Simulation summary

formula, symmetry, method, result
CeB4O6(OH)2Cl, Cc, r2SCAN+U, bulk modulus 82 GPa
Co25Al4, I-43m, r2SCAN, net magnetic moment 1.5 μB per atom